Calculated properties

| compound | space group | functional | result |
|---|---|---|---|
| Ti2HfCN2 | Immm | r2SCAN | unit-cell edge length a 3.087 Å; b-axis lattice constant 4.423 Å; c-axis length 9.234 Å; theoretical density 8.277 g/cm³; mean nearest-neighbour distance 2.173 Å; minimum nearest-neighbour distance 2.157 Å |
| AlGaP2 | P3m1 | PBE | unit-cell edge length a 3.884 Å; c-axis length 12.77 Å; theoretical density 3.158 g/cm³; mean nearest-neighbour distance 2.381 Å; minimum nearest-neighbour distance 2.379 Å |